Simulation summary

Within r2SCAN+U, MnFe3Sn2P6O24 in R3 is found to have a total magnetic moment per atom of 0.0 μ_B/atom.
Within r2SCAN+rVV10, RaNpS3 in Pnma is found to have a total magnetic moment per atom of 0.6 μ_B/atom.
Ba5Mo2O10 in Cc was studied in r2SCAN+U, where its total magnetic moment per atom equals 0.0 μ_B/atom.
Lu2Co(SO4)2(TeO3)2 in P-1 was studied in r2SCAN+U, where its total magnetic moment per atom equals 0.1 μ_B/atom.